Calculated properties

Task: estimate the SevenNet-0 (machine-learned potential) result for rhombohedral Al$_3$BiO$_6$ (R3, No. 146).
Answer: second-order elastic constant C$_{44}$ 70.86 GPa, VRH Poisson's ratio 0.276, aggregate compressional wave velocity V$_P$ 6.561 km s⁻¹, isotropic aggregate V$_S$ 3.649 km s⁻¹ and Debye characteristic temperature from elastic data 558.5 K

Task: estimate the PET-OMAD-S (machine-learned potential) result for trigonal Al$_3$AsSb$_2$ (P3m1, No. 156).
Answer: second-order elastic constant C$_{44}$ 25.04 GPa, VRH Poisson's ratio 0.274, H$_V$ (empirical estimate) 4.439 GPa, aggregate compressional wave velocity V$_P$ 4.796 km s⁻¹, isotropic aggregate V$_S$ 2.678 km s⁻¹ and Debye characteristic temperature from elastic data 296.0 K

Q: What does PET-OMat-S (machine-learned potential) give for hexagonal PbZr$_3$Hf$_2$ (P$\bar{6}$m2, No. 187)?
A: The second-order elastic constant C$_{44}$ is 39.61 GPa.

Q: What does PET-OMat-S (machine-learned potential) give for V8Al2C3N3 (P3m1)?
A: The second-order elastic constant C$_{44}$ is 156.7 GPa.

Q: What does SevenNet-0 (machine-learned potential) give for hexagonal MoNbN$_2$ (P$\bar{6}$m2, No. 187)?
A: The second-order elastic constant C$_{44}$ is 56.91 GPa.

Q: What does PET-OMat-S (machine-learned potential) give for tetragonal NbHf$_2$CN$_2$ (I4mm, No. 107)?
A: The second-order elastic constant C$_{44}$ is 118.9 GPa, the VRH Poisson's ratio is 0.258, the aggregate compressional wave velocity V$_P$ is 6.275 km s⁻¹, the isotropic aggregate V$_S$ is 3.585 km s⁻¹ and the Debye characteristic temperature from elastic data is 521.9 K.

Q: What does MACE-MPA-0 (machine-learned potential) give for Sc2O3 (P-3m1)?
A: The second-order elastic constant C$_{44}$ is 99.67 GPa.

Task: estimate the DFT (LDA) result for CuAu-ordered Ga2AsSb (P-4m2).
Answer: second-order elastic constant C$_{44}$ 44.42 GPa, VRH Poisson's ratio 0.264, H$_V$ (empirical estimate) 5.247 GPa, aggregate compressional wave velocity V$_P$ 4.401 km s⁻¹, isotropic aggregate V$_S$ 2.491 km s⁻¹ and Debye characteristic temperature from elastic data 282.4 K

Task: estimate the PET-OMat-S (machine-learned potential) result for D023 TiAl3 (I4/mmm).
Answer: second-order elastic constant C$_{44}$ 72.90 GPa, VRH Poisson's ratio 0.214, aggregate compressional wave velocity V$_P$ 7.589 km s⁻¹, isotropic aggregate V$_S$ 4.577 km s⁻¹ and Debye characteristic temperature from elastic data 600.4 K

Experimentally, HgS (cinnabar, P3121) has a longitudinal speed of sound of 2.4 km/s and a transverse speed of sound of 1.27 km/s. Experimentally, HgS (phase not stated) has a Debye temperature of 152 K (calorimetric, extrapolated to 0 K).
Task: estimate the DFT-PBE result for wurtzite HgS (P63mc) (remark: doubtful).
Answer: second-order elastic constant C$_{44}$ 12.73 GPa, VRH Poisson's ratio 0.365, aggregate compressional wave velocity V$_P$ 3.124 km s⁻¹, isotropic aggregate V$_S$ 1.440 km s⁻¹ and Debye characteristic temperature from elastic data 161.1 K

Task: estimate the GFN1-xTB (tight binding) result for wurtzite Si$_{0.5}$Ge$_{0.5}$ (P6$_3$mc, No. 186).
Answer: second-order elastic constant C$_{44}$ 29.89 GPa, VRH Poisson's ratio 0.284, H$_V$ (empirical estimate) 5.756 GPa, aggregate compressional wave velocity V$_P$ 5.918 km s⁻¹, isotropic aggregate V$_S$ 3.249 km s⁻¹ and Debye characteristic temperature from elastic data 378.3 K

Task: estimate the GFN1-xTB (tight binding) result for tetragonal ordered AlP$_{0.75}$As$_{0.25}$ (P$\bar{4}$m2, No. 115).
Answer: second-order elastic constant C$_{44}$ 45.74 GPa, VRH Poisson's ratio 0.284, H$_V$ (empirical estimate) 5.310 GPa, aggregate compressional wave velocity V$_P$ 6.610 km s⁻¹, isotropic aggregate V$_S$ 3.630 km s⁻¹ and Debye characteristic temperature from elastic data 433.6 K

Q: What does RPBE give for tetragonal HfBa$_2$Te$_4$ (I4/mmm, No. 139)?
A: The second-order elastic constant C$_{44}$ is 10.89 GPa, the VRH Poisson's ratio is 0.319, the aggregate compressional wave velocity V$_P$ is 3.219 km s⁻¹, the isotropic aggregate V$_S$ is 1.660 km s⁻¹ and the Debye characteristic temperature from elastic data is 162.0 K.

Q: What does Stillinger-Weber (force field) give for rhombohedral ordered ZnS$_{0.2}$Te$_{0.8}$ (R3m, No. 160)?
A: The second-order elastic constant C$_{44}$ is 23.14 GPa.

Task: estimate the SevenNet-l3i5 (machine-learned potential) result for trigonal GaInCu$_2$O$_4$ (P$\bar{3}$m1, No. 164).
Answer: second-order elastic constant C$_{44}$ 26.78 GPa, VRH Poisson's ratio 0.360, aggregate compressional wave velocity V$_P$ 5.689 km s⁻¹, isotropic aggregate V$_S$ 2.661 km s⁻¹ and Debye characteristic temperature from elastic data 382.0 K

Task: estimate the DFT-PBE result for CaAl2Si2-type Cd$_2$BaAs$_2$.
Answer: second-order elastic constant C$_{44}$ 22.70 GPa